{"compound": "Zr2Pd3PtSi4", "space_group": "C222, No. 21", "method": "LDA", "computed band gap [eV]": 0.00}
{"compound": "Sr2CdAs2", "space_group": "Cmc21, No. 36", "system": "neutral cadmium monovacancy (V(Cd)), 30-atom host supercell", "method": "r²SCAN", "computed largest gap near E_F [eV]": 1.121, "computed gap between the highest occupied and lowest unoccupied levels [eV]": 0.000}
{"compound": "SrPd2In(10-10)", "space_group": "R-3m, No. 166", "system": "8.0 Å thick", "method": "PBEsol", "computed band gap [eV]": 0.00}
{"compound": "SrCo2Ga2(100)", "space_group": "I4/mmm, No. 139", "system": "6.2 Å thick", "method": "LDA", "N(E) within ~0.2 eV of E_F [states/eV per atom]": 1.404, "maximum atom-resolved spin moment [μB]": 1.037}
{"compound": "V6RhPd", "space_group": "Pm-3, No. 200", "system": "neutral rhodium monovacancy (v(Rh)), 32-atom supercell, referenced to the pure elements", "method": "PBEsol", "defect formation enthalpy ΔH_f [eV]": 4.59}
{"compound": "RuPt", "space_group": "P4/nmm, No. 129", "method": "vdW-DF3-opt2", "N(E) within ~0.4 eV of E_F [states/eV per atom]": 0.928}
{"compound": "LaAuAs", "space_group": "P3m1", "system": "neutral La vacancy, 27-atom cell", "method": "MGGAC", "N(E) within ~0.4 eV of E_F [states/eV per atom]": 0.453}
{"compound": "Sc2Se3 (scandium(III) selenide)", "space_group": "Fddd, No. 70", "system": "(001) surface plane, 11.4 Å thick", "method": "PBEsol", "IP [eV]": 5.29}
{"compound": "Sr2Cu2HfSe5", "space_group": "C2/m, No. 12", "method": "PBEsol", "wavenumber of the lowest-lying optical phonon at the Brillouin zone centre (negative if imaginary) [1/cm]": 44.49}
{"compound": "MgTl2Cl4(100)", "space_group": "C2/m, No. 12", "system": "11.6 Å thick", "method": "PBEsol", "γ_surf [J/m²]": 0.10}
{"compound": "Rb2Cu2TiS4", "space_group": "P42/mcm, No. 132", "system": "substitutional zinc on the copper site (Zn(Cu)), 1 of 8 replaced", "method": "LDA", "remark": "doubtful: the moment doesn't fit the electron count, so bands are partly filled on this k-mesh", "net μ_spin per cell [μB]": 0.841, "maximum atom-resolved spin moment [μB]": 0.273}
{"compound": "Ba2SbSnP", "space_group": "P21/m, No. 11", "method": "PBEsol", "remark": "doubtful: it relaxed to a cell whose proportions differ from the given one's by over 8%", "cell volume per atom [A^3/atom]": 36.5}
{"compound": "Nb2Ge", "space_group": "I4/mcm, No. 140", "method": "HSE06", "N(E) within ~0.4 eV of E_F [states/eV per atom]": 0.548}
{"compound": "MgY3Ir2RhZn2(010)", "space_group": "Amm2, No. 38", "system": "6.2 Å thick", "method": "r²SCAN", "WF [eV]": 3.15}
{"compound": "Ni2AuIn2(100)", "space_group": "P4/mbm, No. 127", "system": "13.7 Å thick", "method": "r2SCAN+rVV10", "WF [eV]": 4.34}
{"compound": "ZrNiBi(110)", "space_group": "F-43m, No. 216", "system": "4.4 Å thick", "method": "r2SCAN+rVV10", "γ_surf [J/m²]": 1.30}
{"compound": "YPt4Ge", "system": "(001) surface slab, about 14 Å thick, orientation given in the ordered crystal's axes, with scandium in place of the outermost yttrium", "method": "WC", "WF [eV]": 4.07}
{"compound": "Pd6NiCu", "space_group": "C2/m", "system": "neutral Pd vacancy (next to 3 Cu, 1 Ni and 8 Pd), 32-atom cell, from the pure elements", "method": "PET-OMat-S (machine-learned potential)", "defect formation enthalpy ΔH_f [eV]": 1.30}
{"compound": "Ni6CuGe", "space_group": "P-6m2", "system": "Pt substituting for Ni (site 1 of 2), 1 in 18", "method": "MS-PBEl", "N(E) within ~0.4 eV of E_F [states/eV per atom]": 0.887, "spin polarization P close to the Fermi level [%]": -46.77, "net μ_spin per cell [μB]": 7.504, "maximum atom-resolved spin moment [μB]": 0.529}
{"compound": "V5Ge(010)", "space_group": "Cmmm, No. 65", "system": "12.2 Å thick", "method": "r²SCAN", "mean distance to the closest neighbouring atom [Å]": 2.540, "film thickness (nucleus to nucleus) [Å]": 10.27, "shortest nearest-neighbor distance [Å]": 2.445}
{"compound": "ScTiAs2", "space_group": "C2/m, No. 12", "method": "r²SCAN", "cell volume per atom [A^3/atom]": 19.0}
{"compound": "Mg8YAg4", "space_group": "C2/m, No. 12", "system": "substitutional cadmium on the magnesium site (Cd(Mg)) (12-fold site), 1 of 16 replaced", "method": "r²SCAN", "N(E) within ~0.4 eV of E_F [states/eV per atom]": 0.456}
{"compound": "ScFe4As2(100)", "space_group": "P42/mnm, No. 136", "system": "6.9 Å thick", "method": "PBEsol", "γ_surf [J/m²]": 1.99}
{"compound": "TiAuIn2", "space_group": "P4/mmm, No. 123", "system": "neutral titanium monovacancy (V(Ti)), 32-atom host supercell", "method": "HSE06", "N(E) within ~0.4 eV of E_F [states/eV per atom]": 0.443}